First-principles data

Crystal  Space group  Method  Result
Ge1 Si1 W1  P4/nmm  r²SCAN  bulk resistivity × MFP, basal plane 56.19 10⁻¹⁶ Ω m²; ρ_0λ along c 41.40 10⁻¹⁶ Ω m²; Poisson's ratio (Voigt–Reuss–Hill average) 0.165; longitudinal wave velocity of the polycrystalline aggregate 6.358 km s⁻¹; v_t (polycrystal) 4.027 km s⁻¹; Θ_D (elastic) 544.0 K
Ag1 Al2 Ti1  P3m1  PBEsol  bulk resistivity × MFP, basal plane 10.18 10⁻¹⁶ Ω m²; ρ_0λ along c 14.67 10⁻¹⁶ Ω m²